DFT results

Calculations on the V-Cr-Al compound V6Cr5Al [No. 12] with HISS yield a density of states within about 0.4 eV of the Fermi level of 0.520 states/eV per atom.